molecule of H₂SO₄ in an aqueous environment, singlet, protonated at sulfuryl O ×2; ligand, in any protonation state: sulfate by B3LYP-D4/C-PCM with no outer waters → O-H bond length of the most positive H 0.980 Å, zero-point energy 99.7 kJ/mol
β-Ga₂O₃, C at the O position (C_O), O site in a shell of 3 Ga, mean radius 1.91 Å, charge states +4 and +3 with net moments of 0 μB and 1 μB respectively, the +4 state being metastable by HSE (remark: it has rearranged away from the named sites; one charge is never the lowest (negative U); an unsure charge correction; such energies were too low in their lab check) → vertical emission energy if radiative (electron capture at charge +4) 0.51 eV, vertical photoionization energy (electron release from charge +3) 3.55 eV
cyclo[CH₂CH₂CH₂CH₂CHCH]_ads → cyclo[CH₂CH₂CH₂CHCHCH]_ads + H_ads at the iridium (211) surface by harmonic transition-state theory on optB88-vdW//rev-vdW-DF2 (remark: the same calculation in rev-vdW-DF2 missed its lab check on barriers) → log10 of the forward rate constant in s⁻¹ (200 °C) 11.1, log10 of the forward rate constant in s⁻¹ (300 °C) 11.5, log10 of the forward rate constant in s⁻¹ (400 °C) 11.7, log10 of the backward rate constant in s⁻¹ (300 °C, per site at unit coverages) 2.8, log10 of the reaction probability per collision from the gas (300 °C) 0.0
CaCo2Si2 in I4/mmm, (110) top surface, current in that plane and perpendicular to [1-10], single crystal with fully diffuse surfaces by r2SCAN + a Boltzmann size-effect model (remark: not checked against measurements; its bulk resistivity comes from a calculation that missed its lab check) → square-wire resistivity at 295 K (5 nm wide) 28.7 μΩ cm, square-wire resistivity at 295 K (10 nm wide) 18.6 μΩ cm, square-wire resistivity at 295 K (20 nm wide) 13.3 μΩ cm
Ni(Me-amd)2 adsorbed on Ni-terminated δ-Ni2Si(100) (axes b < a < c), Me-amd: N,N'-dimethylacetamidinate by RPBE//rev-vdW-DF2 (remark: the same calculation in rev-vdW-DF2 missed its lab check on binding energies) → harmonic free energy of adsorption at 10 Pa (200 °C) -0.17 eV, harmonic free energy of adsorption at 10 Pa (300 °C) 0.19 eV, harmonic free energy of adsorption at 10 Pa (400 °C) 0.54 eV
third intermediate in the aqueous cleavage of the Si-O bond of SiF3-OB(OH)3⁻ (a cluster model of borosilicate glass) by HF, 3 further explicit waters, etchant at 1 mol/L, associative path; at this point: adduct by ωB97M-V/SMD//B3LYP-D4 → Si-O Wiberg bond order (bond to the leaving group) 0.43, intrinsic atomic orbital charge on the central Si 2.00 e, intrinsic atomic orbital charge on the leaving O -0.73 e
Ca3Ag2Al7 in R-3m, r2SCAN structure by LAK → product ρλ of resistivity and mean free path (constant mean free path, along a) 13.4 ×10⁻¹⁶ Ω m², product ρλ of resistivity and mean free path (constant mean free path, along c) 27.7 ×10⁻¹⁶ Ω m², product ρλ of resistivity and mean free path (constant mean free path, from the conductivity's mean over directions) 16.2 ×10⁻¹⁶ Ω m²
amorphous Si3N4 with 4.3 F and 4.3 NH per nm², reaction RuO4 → RuO4* (in which the surface's N-Si bond parts), 1.16 nm² cell, gas at 10 Pa by transition-state theory on rev-vdW-DF2//r2SCAN+rVV10 (remark: this method missed its lab check on sticking probabilities; its edge-sharing tetrahedra may be unusually reactive; one patch of a glass that a learned potential made; the slab has a lower form; with estimated vibrations) → log10 of the rate constant of the reaction from the adsorbed state in s⁻¹ (250 °C) 0.5
wurtzite Al₀.₆₇Sc₀.₃₃N doped with 2.08% La on the cation sites, zero pressure, single Al₃₁Sc₁₆LaN₄₈ SQS realization, lowest switching path found with all atoms free to move independently, 48 f.u. by r2SCAN+rVV10 (remark: not checked against measurements) → switching barrier 72.7 meV per formula unit
amorphous mixed oxide of indium, gallium and zinc in the atomic proportions 10:1:1, O atom (bonded to 2 In and 2 Zn; 3.89 Å from the defect) at interstitial H (charge -1; as H on metal; nearest metals In at 2.0 Å, In at 2.0 Å, In at 2.5 Å, In at 3.0 Å and Zn at 3.1 Å) by r²SCAN (remark: not checked against measurements; a learned potential made the glass; usually not the lowest form at this charge; without the cell's charged background, about 0.2 eV higher per unit of positive charge; with the core hole its sign may differ) → initial-state O 1s binding-energy shift (relative to its element's mean in the defect-free film) 0.20 eV, initial-state O 1s binding-energy shift (relative to the same atom without the defect) 0.02 eV
face-centered cubic Rh(111) with one adsorbed Si atom in each surface cell, 100 Å² surface supercell by r2SCAN + Boltzmann transport (remark: this method missed its lab check) → diffuseness 1 - p of electron scattering (share of drift momentum lost, 0 if specular) 0.754, added resistivity times thickness per surface of a thick film 3.91 μΩ cm nm, diffuse-scattering cross-section per defect 12.0 Å², rise in resistivity times thickness over the clean surface's, scaled to one defect per nm² 0.62 μΩ cm nm
amorphous In-Zn oxide (In:Zn = 1:3), O atom (bonded to 1 In and 3 Zn; 2.92 Å from the defect) at interstitial H (charge -1; as H on metal; nearest metals Zn at 1.7 Å, Zn at 1.7 Å, Zn at 2.9 Å, In at 2.9 Å and Zn at 3.1 Å) by r²SCAN (remark: not checked against measurements; a learned potential made the glass; usually not the lowest form at this charge; without the cell's charged background, about 0.2 eV higher per unit of positive charge; with the core hole its sign may differ) → initial-state O 1s binding-energy shift (relative to its element's mean in the defect-free film) -0.08 eV, initial-state O 1s binding-energy shift (relative to the same atom without the defect) 0.06 eV
SrAg₄Sb₂ in #166, r2SCAN-relaxed structure by HSE06 + Boltzmann transport with a constant mean free path (remark: the same calculation in r2SCAN missed its lab check; the mean Hall coefficient's sign depends on the scattering that is assumed) → ordinary weak-field Hall coefficient at 295 K (negative if electron-like) (field along a) -50.0 ×10⁻¹⁰ m³/C, ordinary weak-field Hall coefficient at 295 K (negative if electron-like) (field along c) 49.7 ×10⁻¹⁰ m³/C, ordinary weak-field Hall coefficient at 295 K (negative if electron-like) (averaged over directions) -16.8 ×10⁻¹⁰ m³/C
transition state in the aqueous oxidation of the Ge-H bond of GeH(GeH3)2-H (a cluster model of germanium) by peracetic acid, 3 further explicit waters, etchant at 1 mol/L, one-step oxidation; at this point: Ge-O forms, H-O forms, Ge-H breaks, O-O breaks and 2 H transfers by B3LYP-D4/C-PCM → Ge-H distance (bond to the leaving group) 1.633 Å, magnitude of the imaginary frequency 788 cm-1, Ge-O distance (forming bond) 3.006 Å, angle between the forming bond and the bond to the leaving group 9 degrees
amorphous Ga-Zn oxide (Ga:Zn = 1:1), H atom (neighbours Zn at 1.79 Å (which has 4 O), Zn at 1.90 Å (3 O), Zn at 2.21 Å (4 O); nearest O at 2.42 and 2.47 Å) with the most spin in its sphere at interstitial H (charge 0; as H on metal; nearest metals Zn at 1.8 Å, Zn at 1.9 Å, Zn at 2.2 Å, Zn at 2.6 Å and Zn at 2.8 Å) by r²SCAN (remark: a learned potential made the glass; the structure isn't a minimum in HSE06; this form is never the stable one in HSE06) → net s spin on the atom (in its PAW sphere) 0.185 electrons
amorphous In-Zn oxide (In:Zn = 1:2), Zn atom (bonded to 4 O; 3.94 Å from the defect) (the lower in shift of 2 such) at an O vacancy holding two H (charge +2; as one H on metal and a hydroxyl; the missing O was bonded to 2 In and 2 Zn; nearest metals Zn at 2.0 Å, In at 2.1 Å, In at 2.6 Å, Zn at 3.0 Å and Zn at 3.0 Å) by r²SCAN (remark: not checked against measurements; a learned potential made the glass; without the cell's charged background, about 0.2 eV higher per unit of positive charge; with the core hole its sign may differ) → initial-state Zn 1s binding-energy shift (relative to its element's mean in the defect-free film) 0.29 eV, initial-state Zn 1s binding-energy shift (relative to the same atom without the defect) 0.02 eV
a-InGaO (In:Ga = 1:1), O atom (bonded to 3 Ga; 3.42 Å from the defect) at an O vacancy holding two H (charge +2; as one H on metal and a hydroxyl; the missing O was bonded to 1 In and 2 Ga; nearest metals Ga at 1.6 Å, In at 2.1 Å, Ga at 2.7 Å, Ga at 3.0 Å and In at 3.2 Å) by LAK on r2SCAN geometries (remark: such values missed their lab check; a learned potential made the glass) → quadrupole coupling C_Q of ¹⁷O 5.02 MHz
initially bare Si(100), with buckled dimers (p(2×2)), after adsorbing 5.1 Br per nm², 1.18 nm² cell by rev-vdW-DF2//r2SCAN+rVV10 (remark: r2SCAN+rVV10 missed its lab check on level shifts) → shift of the vacuum level from the unmodified surface (against the potential deep in the slab) 0.41 eV
bixbyite In2O3 in Ia-3, Si on In's site, charge +1, S6 symmetry, local vibrational mode: the highest of 3 found about its light atoms, mostly of atoms other than the defect's Si by PBEsol at r2SCAN's lattice (remark: its lab check passed, but had no case like this; further local modes may be missing) → harmonic wavenumber 642 cm-1
breakdown of CHCHCHCHCHCHCHC already adsorbed on Al-terminated θ-CuAl₂(001) into co-products CHCHCHCH* and CHCHCHC* by RPBE//rev-vdW-DF2 → activation barrier from the adsorbed reactant 1.50 eV
InNbS₂ in #187, r2SCAN-relaxed structure by PBEsol + Boltzmann transport with a constant mean free path (remark: not checked against measurements) → transverse orbital magnetoresistance Δρ/ρ (averaged over three axes, with field times mean free path at 100 T nm) 1.3 %, transverse orbital magnetoresistance Δρ/ρ (averaged over three axes, with field times mean free path at 1000 T nm) 42 %, longitudinal orbital magnetoresistance Δρ/ρ (averaged over three axes, with field times mean free path at 100 T nm) 0.39 %, longitudinal orbital magnetoresistance Δρ/ρ (averaged over three axes, with field times mean free path at 1000 T nm) 7.9 %
reaction Ru(C6H6)* → Ru(cyclo[CCHCHCHCHCH])* + H* on Ru(0001) by r2SCAN+rVV10//rev-vdW-DF2 (remark: the same calculation in rev-vdW-DF2 missed its lab check) → activation barrier from the adsorbed reactant 1.17 eV
ClF3 adsorbed on amorphous Al2O3 with 7.2 OH per nm², coverage 0.90 per nm², reacted: split into OFCl (with O from the surface, unbound) and 2 × F (on Al), 2 Cl-F bonds opened by HSE06-D3//r2SCAN+rVV10 (remark: not checked against measurements; one small patch, and a learned potential made the glass; the surface is metastable, as it has a lower form; other products may be lower) → reactive adsorption energy from the gas (negative if exothermic) -2.44 eV
clean Si0.75Ge0.25(001)-2×1, band of the antisymmetric Si-Cl stretch of Cl bonded to Si (one mode per cell) at the reacting site after the step SiH2Cl2(g) → SiHCl2* + H* (at the two atoms of one dimer (bare Si and bare Si)), 2.4 nm² supercell by rev-vdW-DF2 (remark: not checked against measurements; the product may have lower forms) → infrared intensity (per cell, field normal to the surface) 0.5 km/mol
dimerized Ge(100) slab (2×1 reconstruction, one terminal H per dimer atom), band of the rock of CH3 bonded to N (mixed with the antisymmetric N-C stretch of CH3 bonded to N; the 3rd highest in wavenumber of 3 such; one mode per cell) at the reacting site after the step Ge-H* + SiMe3(NMe2) → Ge-NMe2* + SiHMe3, 1.3 nm² supercell by rev-vdW-DF2 (remark: not checked against measurements; the product may have lower forms) → infrared intensity (per cell, field normal to the surface) 0.3 km/mol
wurtzite GaN doped with 66.7% Sc on the cation sites, 0 GPa, Sc₃₂Ga₁₆N₄₈ quasirandom supercell, single configuration by r2SCAN+rVV10 → volume per cation site 25.29 Å³, c/a ratio 1.306, mean internal parameter u 0.4614
isolated system of one neutral bromine atom and one neutral yttrium atom, most stable electronic state found within the spin-unrestricted approach by scalar-relativistic r2SCAN → net number of unpaired spins (1.3 Å apart) 4, net number of unpaired spins (1.4 Å apart) 2, net number of unpaired spins (1.5 Å apart) 0.00, net number of unpaired spins (1.6 Å apart) 0.00, net number of unpaired spins (1.8 Å apart) 0.00, net number of unpaired spins (2 Å apart) 0.00
interstitial Sr atom in amorphous hydrogenated silicon carbonitride, a-SiCN:H, containing 39 at.% H, q = 0, average of the lowest-energy sites of the cells by r²SCAN (remark: the glass is a bond-switching model) → Bader charge of Sr 1.58 e, net spin moment 0 μB
a-InGaZnO₄ (6.9 OH/nm²), Cl atom (in ClH2Si; bonded to Si) of reacted SiH2Cl2 (split into ClH2Si (on O) and Cl (on Ga)), at a coverage of 0.86/nm² by r2SCAN on r2SCAN+rVV10 geometries (remark: one small patch, and a learned potential made the glass; the surface is metastable, as it has a lower form; other products may be lower) → Bader charge of Cl (ground state) -0.76 e, Bader charge of Cl (with the core hole, counting its charge) 0.01 e, adsorbate's gain of Bader electrons with the core hole (which overstates the charge transfer) 0.13
gas-phase dissociation Mo(C2Me2)(CO)4 → Mo(C2Me2)(CO)3 + CO, C2Me2: 2-butyne by ωB97M-V//ωB97X-D3(BJ) (remark: not checked against measurements) → bond dissociation energy at 0 K 1.59 eV
gaseous Ru(CO)2(NCMe), name: (acetonitrile)dicarbonylruthenium by ωB97M-V//ωB97X-D3(BJ) (remark: not checked against measurements) → adiabatic ionization energy 6.13 eV
Cl on O's site in amorphous In-Zn oxide (In:Zn = 2:1) by HSE06 (relaxed in HSE06) (remark: a learned potential made the glass; not checked against measurements) → standard deviation over sites of the reaction energy of filling the O vacancy (from ½Cl2, charge +2 when empty and +1 when filled, Fermi level at the conduction band minimum) 0.91 eV